[r2SCAN+rVV10 with HSE06 band edges] P63mc BeO(10-10) on Cmcm BaZnOS(110): valence-band offset (BeO minus BaZnOS) = -3.34 eV, conduction-band offset (BeO minus BaZnOS) = 2.87 eV
[r2SCAN+rVV10 with HSE06 band edges] MoO₂ (100) [P4₂/mnm] contact on Ge (100) [Fd3̄m] (remark: this method failed a lab check: a barrier's change between two metals on one substrate): electron Schottky barrier = 0.87 eV, hole Schottky barrier = -0.20 eV
[r2SCAN+rVV10] film of CdCl₂ (0001) [R3̄m] on ZnO (0001)A [P6₃mc]: separation work = 0.75 J m-2, minimum distance across the interface d_min = 2.08 angstrom, interface dipole Δ = -0.43 eV
[r2SCAN+rVV10] film of ScSb (100) [Fm3̄m] on YSe (100) [Fm3̄m]: separation work = 1.43 J m-2, minimum distance across the interface d_min = 2.85 angstrom, work function of ScSb minus that of YSe = 1.69 eV